Compound  Case  Method  Remark  Result
Si(110):H (1 H per top Si)  etch step H2O2(g) → H2O (near the surface, with no covalent bond to it) + O (on the site's own Si and its neighbour Si), with the surface's Si-Si parted (the first reaction of H2O2 near the Si-Si back bond of (*Si)(*SiH)2Si(OH)), 1.25 nm² cell  RPBE//r2SCAN+rVV10  not checked against measurements  adsorption energy of the pre-reaction complex (negative if exothermic) -0.03 eV; product energy minus the sum of the isolated reactant energies -4.34 eV
α-cristobalite SiO2(101) terminated by 4.9 non-geminal single silanol groups per nm²  reaction O-Ru(C5H5)* + HCOOH → O-Ru(O2CH)* + CpH (co-reactant's ligand exchange; following O-H* + RuCp2 → O-Ru(C5H5)* + CpH; the grafted Ru is bonded to one O and one OH of the surface), 1.63 nm² cell  rev-vdW-DF2//r2SCAN+rVV10  not checked against measurements  precursor-state adsorption energy before reaction (negative = bound) -0.98 eV